Calculated properties

a-Ti₃₃.₃₃O₆₆.₆₇, interstitial copper, mean across sites | r²SCAN (remark: the same calculation in HSE06 failed its lab check; a learned potential made the glass) | (3+/2+) defect level above the top of the valence band: 0.63 eV | (2+/1+) defect level above the top of the valence band: 1.68 eV | (1+/0) defect level above the top of the valence band: 2.83 eV | (0/1−) defect level above the top of the valence band: 2.97 eV